Simulation summary

Crystal	Symmetry	System	Functional	Result	experiment
tetragonal AuF (gold(I) fluoride)	I4/mmm	-	PBEsol+D3(BJ)	DOS within ~0.2 eV of EF 0.989 states/eV per atom; mean carrier speed at the Fermi energy 2.038 10⁵ m/s	-
rhombohedral In2S3 (indium sulfide)	R-3c	(10-10) in-plane biaxial strain of -1%	PBE	calculated smallest valence-to-conduction band gap at the same k-point 0.471 eV	unstrained In2S3 (β, I41/amd): smallest direct gap = 2.0 eV (300 K, optical)
rock-salt CsCl	Fm-3m	-	PBEsol	static relative permittivity 6.0	CsCl (Pm-3m): static permittivity = 7.2 (infrared reflectivity oscillator fit)
orthorhombic IrMoO5	Pmma	strained +3.6% in shear between [001] and [010]	MS2	DOS within ~0.4 eV of EF 0.353 states/eV per atom	-